With PBEsol+D3(BJ), we obtain for ordered Cu2ZnSiTe0.5Se3.5 (No. 1) (large pair separation) (remark: doubtful: it includes the strain energy of another functional's geometry) an interaction energy of the pair (negative for attraction) of -0.032 eV.

With hybrid DFT (HSE06), we obtain for the (110) surface of NbMnFeAl (F-43m) (4.2 Å film) a calculated band gap of 0.00 eV.

Calculations on Pb substituting for Ga (site 1 of 3) in Ga3Al4P6As (Cm) (1 in 9) with DFT (r2SCAN) yield a lattice constant a of 17.04 Å, a lattice constant b of 3.915 Å, a lattice constant c of 9.592 Å, a mean distance from the doped site to its 4 nearest neighbours of 2.672 Å and a change in volume per atom of 2.084 %.

With DFT (LDA), we obtain for CuPtF6 (R-3) (remark: doubtful: it includes the strain energy of another functional's geometry) a formation energy of -1.59 eV/atom.

Calculations on the (1 1 0) facet of NaCl-type lithium iodide (t_film = 4.2 Å) with hybrid DFT (HSE06) yield a surface energy of 0.11 J/m2.

Calculations on a neutral S vacancy (next to 1 Al, 1 Ga and 1 In) in InGaAl2S6 (C2/c) (40-atom cell) with hybrid DFT (HSE06) yield a calculated widest gap near the Fermi level of 2.613 eV and a calculated gap between filled and empty levels of 2.613 eV.

With DFT (PBEsol), we obtain for CaMg2V2O8 (R3m) (remark: doubtful: the cell and its end members may not have kept one structure) an energy of mixing from Ca3V2O8 and Mg3V2O8 in the R-3m structure of 55.03 meV/atom.

With DFT (r2SCAN), we obtain for the (100) surface of LaAg2Zn2 (I4/mmm) (8.5 Å film) a mean distance to the nearest neighbour of 2.683 Å, a distance between the film's outermost nuclei of 6.550 Å and a shortest distance between two atoms of 2.421 Å.